| formula | space group | system | method | remark | result | experiment |
|---|---|---|---|---|---|---|
| TiAg2In | No. 216 | - | SCAN | - | formation energy 0.0 eV/atom | - |
| PbO2 | No. 12 | +1% uniaxial strain along [010] | DFT (r2SCAN) | - | lattice constant a 15.54 Å; lattice constant b 3.430 Å; lattice constant c 4.985 Å; density 9.003 g/cm³; mean distance to the nearest neighbour 2.159 Å; shortest distance from Pb to its first shell of neighbours 2.144 Å | unstrained PbO2 (phase not stated): density 9375 kg/m³ (tetragonal) |
| V2MoCu | No. 225 | - | vdW-DF2 | - | formation energy 0.1 eV/atom | - |
| LiPS | No. 11 | - | hybrid DFT (HSE06) | doubtful: it includes the strain energy of another functional's geometry | formation energy -0.7 eV/atom | - |
| MgZrZn | No. 129 | +3.6% biaxial strain in the (001) plane | DFT (r2SCAN) | - | density of states within about 0.2 eV of the Fermi level 0.649 states/eV per atom; energy relative to the unstrained cell 5.917 meV/atom; mean in-plane stress, positive in tension 0.041 GPa | - |
| BaGeP2S8 | C2/m | - | HISS+SOC | doubtful | computed band gap 0.7 eV | - |
| MnRu4Ga3 | R-3m | - | DFT (r2SCAN) | not the ground state | density of states within about 0.2 eV of the Fermi level 0.685 states/eV per atom; spin polarisation near the Fermi level 43.55 %; largest spin moment on one atom 3.219 μB | - |
| ordered In0.6Ga0.4P0.4Sb0.6 | No. 160 | - | MACE-MPA-0+D3(BJ) (machine-learned potential) | - | bulk modulus 51 GPa | - |